When a Cl atom (in Cl3Hf; bonded to Hf; Cl-Hf 2.35 Å) of reacted HfCl4 (split into Cl3Hf (on Hf and O) and Cl (on Hf)) on pristine surface of amorphous HfO2 (coverage 0.84 × 10¹⁴ cm⁻²) is calculated with r2SCAN+rVV10 (remark: one small patch, and a learned potential made the glass; other products may be lower), the z − z(top heavy atom of the adsorbate-free surface) is 2.7 Å.